First-principles data

Calculations on a (010)-oriented surface of nickel boride (NiB) (Cmcm) (slab: large) with r2SCAN yield a r²SCAN ΔE_ads(H) of -0.06 eV, a CH3 adsorption energy (r2SCAN) of 0.85 eV and a r²SCAN adsorption energy difference ΔE_H − ΔE_CH3 of -0.91 eV.